Calculated properties

According to r2SCAN-D4//ωB97X-D3(BJ), the gas-phase dissociation GaH2Br → GaH2 + Br (remark: not checked against measurements) has a bond dissociation energy at 0 K of 3.98 eV.
At the r²SCAN level, B on Si's site next to a vacancy of Ge in zinc-blende SiGe (F-43m) (an ordered alloy, net spin 0 μB at charge -1 and 1 μB at charge -2) (remark: the same atoms are lower as another defect; the spin is unsure; the pair isn't bound at some charges; one charge would lose its carrier to a band; such values missed their lab check) shows a relaxation energy (charge -2, from the geometry of charge -1) of 0.05 eV.
At the PBE0-D3(BJ)//ωB97X-D3(BJ) level, gaseous MoO2(NEt2) (name: (diethylamido)dioxomolybdenum) (remark: not checked against measurements) shows a vertical ionization energy of 8.15 eV, an adiabatic ionization energy of 7.79 eV, a vertical electron affinity of 1.23 eV, an adiabatic electron affinity of 1.40 eV and an anion vertical detachment energy of 1.46 eV.
At the LAK + defect scattering theory level, C at an interstitial site (C_i) in lanthanum disilicide (I41/amd) (remark: not checked against measurements) shows a residual resistivity in the dilute limit (averaged over directions) of 25.2 μΩ cm per at.%.
At the DFT-LDA level, antipolar orthorhombic (Pbca) ZrO2 with Bi on 12.5% of the cation sites and compensating vacancies on 3.12% of the O sites (stress-free, one quasi-random Zr28Bi4O62 cell) (remark: not checked against measurements) shows a shortest edge of the pseudocubic cell of 5.040 Å, a middle edge of the pseudocubic cell of 5.102 Å and a longest edge of the pseudocubic cell of 5.245 Å.
At the HSE06 (partly with r2SCAN force constants) + T-matrix and Boltzmann transport level, P at an interstitial site (P_i) in 3C-carborundum (+5 charge state, 1 × 10²⁰ defects per cm³, excluding phonon scattering by free carriers) (remark: the same calculation in r2SCAN missed its lab check on dopants that give free carriers; the defect's scattering is probably a little low; may not be converged in the phonon mesh) shows a lattice thermal conductivity at 300 K (with only the defect's force-constant change, as if it had no mass) of 281 W/(m K).
At the r2SCAN+rVV10 level, the antipolar Pbca phase of Hf0.5Zr0.5O2 with Sm substituted on 12.5% of the cation sites and 3.12% of the O sites vacant for charge compensation (cell and ions relaxed to zero stress, single Hf14Zr14Sm4O62 SQS cell) shows a volume per cation site of 34.44 Å³.
At the r2SCAN+rVV10 level, Ge-doped polar orthorhombic Hf0.25Zr0.75O2 (Pca2₁) with Ge on 3.12% of cation sites (σ = 0, Zr24Hf7GeO64 SQS (one configuration), monodomain, direction 1 = longest axis, direction 3 = +P defined from the fluorite structure) (remark: not checked against measurements) shows an elastic constant C44 of 86 GPa, an elastic constant C55 of 82 GPa and an elastic constant C66 of 120 GPa.
According to r2SCAN+rVV10, the reaction O-Hf(NMe2)3* + H2O → O-Hf(NMe2)2(OH)* + HNMe2 (co-reactant's ligand exchange; following O-H* + Hf(NMe2)4 → O-Hf(NMe2)3* + HNMe2; the grafted Hf is bonded to two O and one OH of the surface) on hydroxylated monoclinic HfO2(001), with 7.6 bridging OH per nm² (1.06 nm² cell) has a length of the new Hf-O bond in the product of 2.30 Å.
At the PBE0-D3(BJ)/SMD//B3LYP-D4 level, the Si–O bond-breaking reaction in aqueous HF2⁻ etching of strained SiO2, modeled at Si(OH)2-O in the ring cluster Si(OH)2O(SiH2O)2 (plus 3 explicit H2O, etchant conc. 1 M, proceeding associatively) (remark: this method missed its lab check) shows a Gibbs energy of the reactant complex relative to the separated reactants (25 °C) of 10.7 kJ/mol, a Gibbs energy of the first transition state relative to the separated reactants (Si-F forms, 25 °C) of 47.4 kJ/mol, a Gibbs energy of the intermediate relative to the separated reactants (adduct, 25 °C) of 30.6 kJ/mol, a Gibbs energy of the second transition state relative to the separated reactants (Si-O breaks and H transfer, 25 °C) of 40.2 kJ/mol and a Gibbs energy of the product complex relative to the separated reactants (25 °C) of -8.5 kJ/mol.
At the PBEsol + Boltzmann transport with a constant relaxation time level, Bi2Pt3S2 (I213) (relaxed using the r2SCAN functional) (remark: the same calculation in r2SCAN missed its lab check on Hall coefficients for a constant mean free path) shows an ordinary weak-field Hall coefficient at 295 K (negative if electron-like) of 12.2 ×10⁻¹⁰ m³/C.
According to r2SCAN ΔSCF on r2SCAN+rVV10 geometries, a surface Zn atom (bonded to 4 O, and to O of the adsorbate; 2.5 Å below the adsorbate-free surface's top heavy atom) beside reacted CO (turned into CHO2 (with OH from the slab, on In and Zn)) on amorphous InGaZnO4 with a surface OH density of 6.9 nm⁻² (θ = 0.86 nm⁻²) (remark: its lab check passed, but had no case like this; one small patch, and a learned potential made the glass; the surface is metastable, as it has a lower form; its calibration, in a metal, may not carry over; other products may be lower) has a core-level Zn 2p3/2 binding energy (from the vacuum level of the adsorbate-free surface, calibrated to one measured line) of 1025.93 eV.
According to rev-vdW-DF2, the reaction Rh(acac)(CO)* → Rh(acac)* + CO* on Si-terminated MnP-type RhSi(011) (axes b < a < c) (acac: acetylacetonate) (remark: this method puts whole depositions too far uphill) has a reaction energy (each species adsorbed separately) of -0.02 eV.
According to harmonic transition-state theory on optB88-vdW//rev-vdW-DF2, the reaction CH3* → CH2* + H* on Al-terminated RuAl(100) precovered with 5.6 CH3 per nm² (lateral cell area: 1.07 nm²) (remark: the same calculation in rev-vdW-DF2 missed its lab check on clean surfaces' barriers; the layer rearranges into a higher form than its reference, and a lower one may exist) has a log10 of the forward rate constant in s⁻¹ (200 °C) of -4.8, a log10 of the forward rate constant in s⁻¹ (300 °C) of -1.8 and a log10 of the forward rate constant in s⁻¹ (400 °C) of 0.4.
At the rev-vdW-DF2 level, CH3C(C)C(ads) → CH2C(C)C(ads) + H(ads) on the Ru(10-15) surface (remark: this method missed its lab check) shows an activation barrier from the adsorbed reactant of 0.53 eV.
According to r2SCAN-D4//ωB97X-D3(BJ), the gas-phase dissociative electron attachment e⁻ + SiBr(OMe) → SiBr⁻ + OCH3 (remark: not checked against measurements) has a thermochemical threshold energy at 0 K of 3.02 eV.